DFT results

Within HSE06, tetragonal Y2Pt2Bi(100) surface (P4/mbm, No. 127) (slab thickness = 3.9 Å) is found to have a density of electronic states g(E) within roughly 0.2 eV on either side of the Fermi level of 0.180 states/eV per atom.
hexagonal Zr2NiZn3(10-10) surface (P63/mmc, No. 194) (slab thickness = 13.2 Å) was studied in BEEF-vdW, where its density of electronic states g(E) within roughly 0.2 eV on either side of the Fermi level equals 1.034 states/eV per atom.
Within HSE06, a (110) film of Au5CuBi4 (about 12 Å thick, with As for the outermost Bi) is found to have a density of electronic states g(E) within roughly 0.2 eV on either side of the Fermi level of 0.416 states/eV per atom.
tetragonal Ta2NbAl2(101) surface (P4/mbm, No. 127) (slab thickness = 12.4 Å) was studied in GGA-PBEsol, where its density of electronic states g(E) within roughly 0.2 eV on either side of the Fermi level equals 0.537 states/eV per atom.
Within LDA, the (110) surface of Cu7Al3 (C2/m) (3.6 Å film) is found to have a density of electronic states g(E) within roughly 0.2 eV on either side of the Fermi level of 0.463 states/eV per atom.
Within HISS, the (100) surface of La4CoBi2 (I4/mmm) (9.9 Å film) is found to have a density of electronic states g(E) within roughly 0.2 eV on either side of the Fermi level of 0.710 states/eV per atom.
Within MS-PBEl, a (110) thin film of TaAuAg (thickness ≈ 8 Å) is found to have a density of electronic states g(E) within roughly 0.2 eV on either side of the Fermi level of 0.646 states/eV per atom.
rhombohedral AgZn2Ga(11-20) surface (R3m, No. 160) (slab thickness = 8.7 Å) was studied in r²SCAN (remark: doubtful), where its density of electronic states g(E) within roughly 0.2 eV on either side of the Fermi level equals 0.291 states/eV per atom.
tetragonal Zr2AgAl2(100) surface (P4/mbm, No. 127) (slab thickness = 6.6 Å) was studied in r²SCAN, where its density of electronic states g(E) within roughly 0.2 eV on either side of the Fermi level equals 1.004 states/eV per atom.
orthorhombic Ni5Ga6(001) surface (Immm, No. 71) (slab thickness = 11.9 Å) was studied in GGA-PBEsol, where its density of electronic states g(E) within roughly 0.2 eV on either side of the Fermi level equals 0.454 states/eV per atom.
cubic MgPtCuIn(110) surface (F-43m, No. 216) (slab thickness = 6.7 Å) was studied in r2SCAN+SOC, where its density of electronic states g(E) within roughly 0.2 eV on either side of the Fermi level equals 0.410 states/eV per atom.
rhombohedral MgPd4Sn2(0001) surface (R-3m, No. 166) (slab thickness = 14.5 Å) was studied in GGA-PBEsol, where its density of electronic states g(E) within roughly 0.2 eV on either side of the Fermi level equals 0.489 states/eV per atom.